Simulation summary

1. monoclinic HfO2 [#14], (Ta(Hf) + Ba(Hf)) complex, charge 0, spin 1/2, about C1 symmetry, nucleus: Ta with 7 O at 1.85 to 2.24 Å, part of the defect, 4.68 Å from the atom with the most spin: r2SCAN on HSE06 geometries (remark: transition-metal guests' couplings missed their lab check; this charge is never the stable one; the isotropic part lacks core polarization; in a test radical the isotropic part was over 25% off the all-electron value) ¹⁸¹Ta anisotropic hyperfine parameter b (A∥ = a + 2b) 0.09 MHz
2. gas-phase abstraction Ti(CH3)2Cp2 + O → Ti(CH2)(CH3)Cp2 + OH: ωB97M-V//ωB97X-D3(BJ) (remark: this method missed its lab check on transition metals' reaction enthalpies) ΔH of reaction at 298 K -25.1 kJ/mol, ΔG of reaction at 100 °C and 1 bar -36.6 kJ/mol, ΔG of reaction at 200 °C and 1 bar -39.9 kJ/mol, ΔG of reaction at 300 °C and 1 bar -43.3 kJ/mol, ΔG of reaction at 400 °C and 1 bar -46.8 kJ/mol
3. 4H-SiC [#186], (Sc(Si) + Sc(Si)) complex, on the quasi-cubic site of Si and the quasi-cubic site of Si, net spin 1 μB at charge -1 and 0 μB at charge -2: DD-r2SCAN (remark: the pair isn't bound at some charges; such values missed their lab check) Franck–Condon energy EFC in final charge state -1, from the ground-state geometry of initial charge state -2 0.35 eV, dimensionless Huang–Rhys coupling constant S for the defect relaxing in charge state -1 from its charge -2 geometry 5.5, effective phonon frequency ħΩ for charge state -1 in the -1/-2 configuration coordinate diagram 56 meV, Franck–Condon energy EFC in final charge state -2, from the ground-state geometry of initial charge state -1 0.39 eV, dimensionless Huang–Rhys coupling constant S for the defect relaxing in charge state -2 from its charge -1 geometry 5.8, effective phonon frequency ħΩ for charge state -2 in the -1/-2 configuration coordinate diagram 59 meV
4. C2H4 adsorbed on Ir(111) precovered with 5.8 N per nm², 1.03 nm² cell: rev-vdW-DF2 net charge of the adsorbed species by Bader analysis -0.05 e, adsorption-induced work function shift Δφ -0.39 eV, highest adsorbate normal-mode frequency (harmonic approximation) 3047 cm⁻¹
5. HfZrO4 [Pc], Si on Hf's site next to a vacancy of O, polar orthorhombic phase, Hf and Zr in alternate (001) planes, charge -1, spin 1/2, on the O site with 2 Hf and 1 Zr at a mean 2.11 Å, about C1 symmetry, nucleus: O with 1 Si at 1.73 Å, 1 Hf at 2.09 Å and 1 Zr at 2.28 Å, 1.73 Å from the atom with the most spin: r2SCAN on HSE06 geometries N↑ − N↓ in the atom's Voronoi cell 0.036 electrons
6. non-crystalline In-Ga oxide of metal composition In:Ga = 2:1, O atom (bonded to 1 In and 2 Ga; 2.73 Å from the defect) at an O vacancy with one H 4.4 Å away (charge +1; as H on metal; the missing O was bonded to 1 In and 2 Ga; the metals nearest to the vacant site are Ga at 2.1 Å, Ga at 2.5 Å, In at 2.7 Å, In at 3.1 Å and Ga at 3.2 Å): LAK on r2SCAN geometries (remark: such values missed their lab check; a learned potential made the glass) C_Q (e²qQ/h) of ¹⁷O 4.26 MHz
7. the aqueous cleavage of the Si-Ge bond of SiH(OH)2-GeH3 (a cluster model of SiGe) by F⁻ with NH4⁺, 3 further explicit waters, etchant at 1 mol/L, its parts already together, associative path: B3LYP-D4/C-PCM (remark: this method missed its lab check; ωB97M-V's barriers for Ge and SiGe are far above those from measured etch rates) Gibbs free energy increase at 25 °C between the two points that define the ωB97M-V barrier 41.4 kJ/mol
8. non-crystalline Ga-Zn oxide of metal composition Ga:Zn = 1:5, O atom (bonded to 1 Ga and 3 Zn; 2.72 Å from the defect) at interstitial H (charge -1; as H on metal; nearest metals Zn at 1.7 Å, Zn at 2.0 Å, Zn at 2.4 Å, Zn at 2.5 Å and Zn at 2.9 Å): r²SCAN (remark: such values missed their lab check; a learned potential made the glass; usually not the lowest form at this charge) C_Q (e²qQ/h) of ¹⁷O -1.60 MHz, quadrupolar asymmetry parameter ηQ 0.76
9. bare Rh(111), F atom (in F4W; bonded to W; one of 4 alike) of the adsorbed product of the step WF5* → WF4* + F* (earlier: WF6 dissociates at its bond to F), coverage 1.01 per nm²: r2SCAN on r2SCAN+rVV10 geometries (remark: the product may have lower forms) F Bader charge (ground state) -0.61 e, Bader charge on F in the core-hole state, including the charge of the hole 0.02 e, gain in QTAIM electron population of the adsorbate due to the core hole (exaggerates the charge transfer) 0.74
10. polar orthorhombic (Pca21) HfO2 with Sc on 6.25% of the cation sites and compensating vacancies on 1.56% of the O sites, (111) film at 0% biaxial strain, one quasi-random Hf30Sc2O63 cell, uniform polarization reversal through the tetragonal structure: r²SCAN (remark: the same calculation in r2SCAN+rVV10 missed its lab check; real films switch at far lower fields) intrinsic Ec from the steepest slope of the path (forward) 16.1 MV/cm, Ec,int from the path's maximum slope, backward direction 15.0 MV/cm
11. diamond (C), (N(C) + Al(C)) complex, in its lowest form at each charge: HSE (+1/0) thermodynamic transition level above the valence band edge 0.02 eV, rate of change with pressure of ET − EV for the (+1/0) level 0 meV/GPa, d[EC − ε(+1/0)]/dP 6 meV/GPa
12. reaction Co(acac)2* → Co(CH3C(O)CHC(CH2)O)(acac)* + H* on Si-terminated CoSi2(111) precovered with 6.1 Co per nm², 1.49 nm² cell, acac: acetylacetonate: harmonic transition-state theory on r2SCAN+rVV10//rev-vdW-DF2 (remark: the same calculation in rev-vdW-DF2 missed its lab check on clean surfaces' barriers; may be too fast, as any rise to the separated fragments isn't counted; may be bound too weakly, as this method favours another spin) log10 of the reactive sticking coefficient at 300 °C 0.0